| formula | symmetry | case | method | result |
|---|---|---|---|---|
| Li2LaVN3 | C2/m | - | HSE06 | theoretical bandgap 0.73 eV |
| SrLaV2O6 | Fm-3m | - | r2SCAN | ρ_calc 6.09 g/cm³; energy relative to competing phases 5 meV/atom; cohesive energy (E_coh) 6.38 eV atom⁻¹; Fermi-level density of states 0.31 per eV per atom |
| CoPd4P | Cmcm | - | r2SCAN | mean atomic volume 14.2 Å³ per atom |
| IrSeBr | R-3 | spin-paired calculation | r2SCAN+rVV10 | ΔEf -0.33 eV atom⁻¹ |
| K2HfCl6 | P21/c | - | r2SCAN | ρ_calc 2.95 g/cm³; energy relative to competing phases -99 meV/atom; cohesive energy (E_coh) 4.03 eV atom⁻¹ |
| AcMn2Ge2 | I4/mmm | - | r2SCAN | highest magnetic moment on any atom 3.76 Bohr magnetons; magnetic polarization J 0.00 T; magnitude of the spin polarisation P at the Fermi energy 0.0 %; min(E_non-FM) − EFM -131 meV per magnetic atom |
| O3-NaFeO2 | - | - | r2SCAN | theoretical lowest direct bandgap 1.53 eV |
| CsLu2F7 | Cmmm | - | r2SCAN | mean atomic volume 17.0 Å³ per atom |
| Mg3Ni4O8 | R-3m | - | the learned potential PET-OMATPES | ΔE_MLIP (lowest alternative structure found minus the crystal, each at its MLIP-relaxed geometry) 45 meV/atom |
| wurtzite ZnS | P63mc | - | derived from the RPA on formation and cohesion (on PBEsol's orbitals) | random-phase approximation (RPA) formation energy E_f normalized per S atom -1.98 eV |
| YbAg | Cmcm | - | r2SCAN | total magnetic moment per atom 0.00 μB/atom |
| NaLi3O2 | Ibam | - | r2SCANh | mean atomic volume 9.4 Å³ per atom |